Relaxed structures from a DFT study of the gas-phase insertion Pt(MeCp)(CH3)3 + GeH2 → Pt(GeH2CH3)(MeCp)(CH3)2

They can include metastable forms and fragments. Learned potentials proposed many of the starting structures.

A free molecule (9 C, 1 Ge, 18 H and 1 Pt atoms, singlet), relaxed in ωB97X-D3(BJ):
29
pbc="F F F"
Pt -0.246 0.604 -0.356
C 0.22 0.397 -2.351
H 0.141 1.39 -2.822
H -0.442 -0.287 -2.902
H 1.256 0.037 -2.456
C -2.162 1.014 -0.995
H -2.41 0.528 -1.948
H -2.905 0.705 -0.244
H -2.239 2.104 -1.135
C 0.523 -0.755 2.666
H 0.951 -1.654 2.201
H -0.531 -0.961 2.9
H 1.057 -0.577 3.614
C 0.653 0.441 1.769
C 1.714 0.696 0.837
H 2.562 0.04 0.646
C 1.521 2.012 0.293
H 2.166 2.495 -0.441
C 0.335 2.551 0.838
H -0.092 3.527 0.614
C -0.223 1.566 1.73
H -1.124 1.683 2.332
C 0.679 -2.804 -0.804
H 1.171 -2.527 -1.747
H 0.396 -3.867 -0.852
H 1.402 -2.67 0.014
Ge -0.891 -1.671 -0.522
H -1.891 -1.916 -1.671
H -1.591 -2.1 0.793

The reactants' complex (9 C, 1 Ge, 18 H and 1 Pt atoms, singlet), relaxed in ωB97X-D3(BJ):
29
pbc="F F F"
Pt -0.105 -0.82 -0.295
C 1.482 -2.177 -0.168
H 1.386 -3.005 -0.888
H 2.455 -1.686 -0.348
H 1.513 -2.615 0.848
C 0.478 -0.432 -2.188
H 1.121 0.46 -2.118
H 1.049 -1.271 -2.608
H -0.392 -0.214 -2.819
C -1.263 -2.261 -1.13
H -1.783 -2.745 -0.285
H -0.66 -3.012 -1.661
H -2.013 -1.843 -1.815
C 1.141 2.6 -0.016
H 1.305 3.562 0.498
H 0.508 2.805 -0.895
H 2.114 2.223 -0.364
C 0.48 1.623 0.904
C -0.879 1.78 1.464
H -1.297 2.771 1.663
C -1.038 0.661 2.397
H -1.933 0.48 2.995
C 0.069 -0.156 2.329
H 0.222 -1.085 2.882
C 1.028 0.445 1.408
H 2.055 0.113 1.251
Ge -1.846 0.919 -0.178
H -3.309 0.764 0.311
H -1.888 2.116 -1.173
